We ran ωB97M-V/C-PCM//B3LYP-D4 on the aqueous cleavage of the Si-O bond of Si(CH2CH2CF3)(OH)2-OSiH3 (a cluster model of a low-k film or a silane's monolayer) by acid hydrolysis with H3O⁺ (3 further explicit waters, etchant at 1 mol/L, associative path) (remark: this method missed its lab check; probably too high, as the hydronium must stay beside the bond) and found that its Gibbs energy change ΔG for forming the prereaction complex from the separated reactants at 25 °C is 43.8 kJ mol⁻¹, its ΔG‡(TS1) relative to separated reactants (Si–O formation + 2 H transfers, 25 °C) is 95.4 kJ mol⁻¹, its Gibbs energy of the addition intermediate at 25 °C measured from the isolated reactants is 83.0 kJ mol⁻¹, its Gibbs free energy ΔG at 25 °C of the second transition state, in which the Si–O bond breaks and H is transferred, referenced to infinitely separated reactants is 102.5 kJ mol⁻¹ and its Gibbs free energy of the product complex relative to the separated reactants at 25 °C is 58.0 kJ mol⁻¹.

When a Ga atom (bonded to 5 O; 3.82 Å from the defect) at an O vacancy holding one H (charge -1; as H on metal; the missing O was bonded to 1 In and 2 Ga; nearest metals Ga at 1.6 Å, Ga at 1.6 Å, In at 2.3 Å, In at 3.4 Å and Ga at 3.6 Å) in indium gallium oxide (amorphous, 1 In per 1 Ga) is calculated with r²SCAN (remark: such values missed their lab check; a learned potential made the glass; metals trap two of the electrons, and in HSE06 such forms are almost never as stable as charge +1), the gallium-71 quadrupolar coupling C_Q is 13.8 MHz and the quadrupolar asymmetry parameter η$_Q$ is 0.42.

We ran r²SCAN on a self-supporting film (orientation (110), thickness 0.72 nm) of AlSc (Pm$\bar{3}$m, No. 221) (3 atomic layers, 300 K, current along [1-10]) (remark: not checked against measurements) and found that its ballistic conductance per unit width is 5.76 G₀/nm, its ballistic conductance per unit area is 0.624 ×10¹⁵ S/m², its (G$_{bal}$/A)/(G$_{bal}$/A)_bulk is 1.61 and its conductivity normalised by its bulk value at the same constant τ is 1.11.

We ran rev-vdW-DF2 on the band of the Mo-Cl stretch of Cl bonded to Mo (one mode per cell) at the reacting site after the step O-H* + MoO2Cl2 → O-MoO2Cl* + HCl on (001) facet of monoclinic HfO$_2$ hydroxylated to 7.6 bridging OH sites per nm² (1.1 nm² cell) (remark: not checked against measurements; the product may have lower forms; less sure, as it couples to atoms that were held) and found that its out-of-plane IR intensity per cell is 1.1 km/mol.

When the reaction O-H* + TiCl4 → O-TiCl3* + HCl (first ligand exchange) on hydroxylated rutile SnO$_2$(110) with 4.7 terminal OH and 4.7 μ-OH per nm² (1.29 nm² cell) is calculated with transition-state theory on HSE06-D3(BJ)//r²SCAN+rVV10 (remark: r2SCAN+rVV10 missed its lab check on barriers; sensitive to the slab's thickness; the saddle may be that of another motion), the common logarithm of the rate constant in s⁻¹ for going from an intermediate over the barrier at 100 °C is 1.7, the common logarithm of the rate constant in s⁻¹ for going from an intermediate over the barrier at 200 °C is 4.4, the common logarithm of the rate constant in s⁻¹ for going from an intermediate over the barrier at 300 °C is 6.2 and the common logarithm of the rate constant in s⁻¹ for going from an intermediate over the barrier at 400 °C is 7.5.

We ran r²SCAN+rVV10//rev-vdW-DF2 on hydrogen loss from adsorbed CH$_3$OH (CH$_3$OH* → CH$_3$O* + H*) on the Rh(211) slab carrying 1.7 preadsorbed C5H4Me groups per nm² (1.78 nm² cell) (remark: the same calculation in rev-vdW-DF2 missed its lab check on clean surfaces' barriers; the layer has a lower arrangement that the search missed; the slab's lower magnetic state isn't used) and found that its barrier height from the adsorbed reactant to the transition state is 0.59 eV and its reverse E$_a$ relative to isolated adsorbed products is 1.17 eV.

We ran HSE06 on a pair made of a P atom occupying a C lattice site and a P atom occupying a Si lattice site in 4H-SiC (on the hexagonal site of C and the quasi-cubic site of Si, net spin 1 μB at charge +1 and 0 μB at charge 0) (remark: one charge is never the lowest (negative U)) and found that its transition level ε(+1/0) measured from the VBM is 2.46 eV and its transition level ε(+1/0) measured down from the CBM is 0.68 eV.

When the etch step *TiF2 + HF(g) → *TiF2-F + H (on 1 F) (HF splitting its H-F bond; once the site has reacted with 2 HF) on bare anatase TiO$_2$(001) surface (1.28 nm² cell) is calculated with rev-vdW-DF2//r²SCAN+rVV10 (remark: not checked against measurements; an adsorbed atom ends beneath the surface; other bonds change too; the surface is metastable, as it has a lower form), the relative energy of the most energetically favourable product found for the same dissociation (separated reactants taken as zero, bonding possibly unlike that in the equation) is -0.51 eV.

We ran harmonic transition-state theory on r²SCAN+rVV10//rev-vdW-DF2 on the reaction CCHCHCHCC* + O* → CCCHCHCC* + OH* on Ir(100) (remark: the same calculation in rev-vdW-DF2 missed its lab check on barriers) and found that its log10 of the forward rate coefficient in s⁻¹ per surface site at 200 °C, for unit coverages of the reactants is -3.9, its log10 of the forward rate coefficient in s⁻¹ per surface site at 300 °C, for unit coverages of the reactants is -0.8, its log10 of the forward rate coefficient in s⁻¹ per surface site at 400 °C, for unit coverages of the reactants is 1.4 and its log10 k$_b$ (s⁻¹ per site, unit coverages) at 300 °C is -5.1.

We ran HSE06-D3(BJ)//r²SCAN+rVV10 with a CCSD(T) cluster correction on the etch step H2O2(g) → H2O (near the surface, with no covalent bond to it) + O (on the site's own Si and its neighbour Si), with the surface's Si-Si parted (the first reaction of H2O2 near the Si-Si back bond of (*Si)(*SiH)SiF2; once the site has reacted with 1 HF) on hydrogen-terminated silicon (110) with one Si-H bond per top-layer atom (1.25 nm² cell) (remark: not checked against measurements) and found that its pre-reaction adsorption energy (negative = favorable) is -0.29 eV and its reaction energy ΔE$_r$ (product relative to isolated reactants) is -5.79 eV.

When substitutional F at the O site in a-InGaZnO with In:Ga:Zn = 1:1:2 (at an O site originally bonded to In at 2.04 Å, Zn at 2.07 Å, Zn at 2.10 Å, In at 2.17 Å) is calculated with r²SCAN (remark: a learned potential made the glass; not checked against measurements; one site in one model), the ΔE for filling V_O with ½F$_2$ (q = 0 → +1, E$_F$ = E$_{CBM}$, negative if favorable) is -4.27 eV.

When a Cl atom (in AlCl2; bonded to Al) of the adsorbed product of the step O-H* + AlCl3 → O-AlCl2* + HCl on hydroxylated bixbyite In$_2$O$_3$(111) surface with 3.4 bridging OH groups per nm² (coverage 0.56 per nm²) is calculated with PBEsol ΔSCF on r²SCAN+rVV10 geometries (remark: its lab check passed, but had no case like this; the product may have lower forms), the Cl 2p3/2 binding energy (referenced to the vacuum level of the adsorbate-free surface, calibrated to one measured line) is 203.25 eV.